Computed values

| Formula | Space group | System | Theory | Remark | Result |
|---|---|---|---|---|---|
| wurtzite GaN | - | H(i), charge +1, atom: Ga with 4 N at 1.88 to 2.43 Å and 1 H at 1.91 Å, 1.9 Å from the defect | PBEsol ΔSCF on r2SCAN geometries | such values missed their lab check, which had only other elements | E_B(Ga 2p) − E_B(Ga 2p, perfect crystal) 1.15 eV |
| a-InGaZnO4 (cooling rate 270 K/ps) | - | Ga atom (neighbours O at 1.84, 1.86, 2.01 and 2.13 Å; H at 1.65 Å; nearest metal Zn at 3.00 Å; 1.65 Å from the defect) at an O vacancy holding two H (charge +2; as one H on metal and a hydroxyl; the missing O was bonded to 2 In, 1 Ga and 1 Zn; nearest metals Ga at 1.7 Å, Zn at 2.2 Å, In at 2.3 Å, In at 2.3 Å and In at 3.7 Å) | r2SCAN ΔSCF | not checked against measurements; a learned potential made the glass; without the cell's charged background, about 0.2 eV higher per unit of positive charge | Ga 2p core-level shift (CLS) from the mean Ga binding energy in the pristine film 0.58 eV |
| beta-Ga2O3 | C2/m | Al on Ga's site, charge 0, on the Ga site with 6 O at 1.94 to 2.07 Å, atom: Ga with 6 O at 1.93 to 2.09 Å, 3.0 Å from the defect | PBEsol ΔSCF on r2SCAN geometries | such values missed their lab check, which had only other elements | Ga 2p XPS chemical shift vs. the equivalent site in the defect-free crystal 0.03 eV; ΔE_B(Ga 2p) relative to the perfect-crystal Ga site average -0.04 eV |